Ni2IrCu (Cmmm), 193Ir Mössbauer spectrum by DFT (r2SCAN) → Ir Mössbauer ΔEQ 0.39 mm/s, Vzz(Ir) 2.42 ×10²¹ V/m², ηQ(Ir) 0.51
GdBi2O4F (P4/mmm) by r2SCAN with spin–orbit coupling → μ_orb of Gd (spins ∥ c) 0.016 Bohr magnetons, m_orb(Gd) for M ∥ [110] 0.016 Bohr magnetons